DFT results

scheelite-type LuVO4 (space group I41/a), Sr substituting for Lu, 1 in 4 by PBEsol+U => total magnetic moment per cell 0.993 μ_B, largest single-site spin moment (m_max) 0.125 μ_B
AgAuPtZn (110) surface (space group P4mm, #99), 6.1 Å film by r2SCAN+SOC => E_vac − EF 4.82 eV
In2LaNi9 (100) surface (space group P4/mbm, #127), 12.3 Å film by SevenNet-0 (machine-learned potential) => E_surf 1.47 J m⁻²
CoNi2, (001) surface slab, about 10 Å thick by PBEsol+DMFT => maximum dynamically screened moment of a d shell in the paramagnetic state 1.787 μ_B, largest unscreened (instantaneous) d-shell local moment 1.927 μ_B
AuBaMg2Zn (100) surface (space group I4mm, #107), 9.0 Å film by HSE06 (remark: doubtful: it includes the strain energy of another functional's geometry) => E_surf 0.64 J m⁻²
F6Hg2Nb (space group P-31m, #162), neutral F monovacancy (VF), 27-atom cell by r²SCAN => average nearest-neighbor outward relaxation at the defect site 0.796 Å, maximum change in position of a host atom 1.141 Å
AgCu3 (space group P4/mmm, #123) by optPBE-vdW => density of electronic states g(E) within roughly 0.2 eV on either side of the Fermi level 0.294 states/eV per atom
Li2RaGeSe4 (space group I-42m), (100) surface, 3.5 Å film by GGA-PBEsol => CBM depth below vacuum 3.79 eV
B2Fe6Si (space group Immm, #71), Fe-site Co (CoFe) (10-fold site), 1 in 24 by HSEsol => density of electronic states g(E) within roughly 0.4 eV on either side of the Fermi level 0.305 states/eV per atom, spin polarization ratio near the Fermi energy -28.01 %, total magnetic moment per cell 62.23 μ_B, largest single-site spin moment (m_max) 2.939 μ_B
CaLa2Zn (space group P4mm) by r²SCAN => density of electronic states g(E) within roughly 0.4 eV on either side of the Fermi level 1.128 states/eV per atom
CaAlF6 (space group Fm-3m) by r2SCAN-L (remark: doubtful: it includes the strain energy of another functional's geometry) => E_form -3.28 eV per atom
Au6CuPd (space group P4/mmm, #123), neutral Au-on-Cu antisite (AuCu), 32-atom cell, from the pure elements by GGA-PBEsol => E_form 0.14 eV
MgCdPbHgSe4 (space group I-4) by vdW-DF3-opt1 (remark: doubtful: it includes the strain energy of another functional's geometry) => E_form -0.56 eV per atom
NiPd3Zn2 (010) surface (space group Cmmm, #65), 6.3 Å film by HISS => density of electronic states g(E) within roughly 0.2 eV on either side of the Fermi level 0.215 states/eV per atom, spin polarization ratio near the Fermi energy 2.24 %, largest single-site spin moment (m_max) 0.981 μ_B
CaMg6O8V (space group P4/mmm, #123), neutral O monovacancy (v_O) (next to 5 Mg and 1 V), 32-atom cell by GGA-PBEsol (remark: doubtful: the moment doesn't fit the electron count, so bands are partly filled on this k-mesh) => total magnetic moment per cell 5.875 μ_B, largest single-site spin moment (m_max) 2.233 μ_B
ordered Mg0.5Zn0.5S0.75Se0.25 (space group Amm2, #38) by rSCAN => E_form -1.26 eV per atom
BiSc2Se (space group C2/m, #12) by HSE06 => θD from the mean sound velocity 301.1 K
AgBS2 (001) surface (space group P2_1, #4), 14.2 Å film by r²SCAN (remark: doubtful: this method may have relaxed the cell to another structure than the given one) => calculated minimum direct band gap 1.799 eV
V3S4 (space group C2/m), (110) surface, 12.2 Å film by PET-OMat-S (machine-learned potential) (remark: not the ground state) => E_surf 0.86 J m⁻²
γ-PdCl2 (space group P21/c), sheet, 2 layers by rVV10 => mean nearest-neighbour (NN) spacing 2.351 Å, out-of-plane distance between the outermost atoms 8.020 Å, average layer spacing d_avg 5.262 Å
BiPt9Sn2 (space group P4/mmm, #123), neutral Pt monovacancy (VPt) (site 1 of 4), 24-atom cell, from the pure elements by HSE06 (remark: doubtful: it includes the strain energy of another functional's geometry) => E_form 0.63 eV
La4SSbSe2 (110) surface (space group Imma, #74), 9.1 Å film by HSE06 (remark: doubtful: it includes the strain energy of another functional's geometry) => E_surf 0.47 J m⁻²
NiRu2Y3 (space group P4/mmm, #123) by GGA-PBEsol => mean atomic volume 18.8 Å3/atom
F5H2K2MnO (space group P2_1/m, #11), O-site N (NO), 1 in 4 by GGA-PBEsol (remark: not the ground state) => energy of substitution 4.38 eV